Crystal & Space group & Case & Functional & Frequency below which heat is carried (50%) [cm-1] & Frequency below which heat is carried (90%) [cm-1] \\
\hline
Ba2HfZrN4 & P4mm & at 300 K & r2SCAN meta-GGA & 69 & 419 \\
Sm$_3$NiAlS$_7$ & P6$_3$, no. 173 & temperature: 300 K & r2SCAN meta-GGA & 36 & 84 \\
Mg$_2$NiO$_3$ & P-3m1, no. 164 & temperature: 300 K & r²SCAN+U & 123 & 347 \\
beta-Ge3N4 & P63/m & at 600 K & r2SCAN meta-GGA & 134 & 289 \\
MgZn2TeO6 & C2/c & at 300 K & r2SCAN meta-GGA & 57 & 117 \\
BaLu$_2$O$_4$ & Cmcm, no. 63 & temperature: 300 K & r2SCAN meta-GGA & 68 & 147 \\
Bi$_2$AsS$_2$ & C2/m, no. 12 & temperature: 300 K & r²SCAN+rVV10 & 33 & 75 \\
Ba$_2$CrSbO$_6$ & Fm-3m, no. 225 & temperature: 600 K & r²SCAN+U & 74 & 226 \\
LaHfTaO$_6$ & P-31c, no. 163 & temperature: 600 K & r2SCAN meta-GGA & 53 & 173 \\
MnHf$_4$(PO$_4$)$_6$ & R-3, no. 148 & temperature: 300 K & r²SCAN+U & 50 & 145 \\
CaNi$_3$(P$_2$O$_7$)$_2$ & P2$_1$/c, no. 14 & temperature: 600 K & r²SCAN+U & 69 & 203 \\
wurtzite ZnS & P63mc & at 600 K & r2SCAN meta-GGA & 52 & 111 \\
CaB$_6$O$_{10}$ & P2$_1$/c, no. 14 & temperature: 600 K & r2SCAN meta-GGA & 65 & 662 \\
Zn$_4$MnS$_5$ & P3m1, no. 156 & temperature: 300 K & r2SCAN meta-GGA & 50 & 103 \\
BaFe4O7 & P63/m & at 600 K & r²SCAN+U & 52 & 231 \\
Sr$_4$SbPO & I4mm, no. 107 & temperature: 300 K & r²SCAN+rVV10 & 39 & 208 \\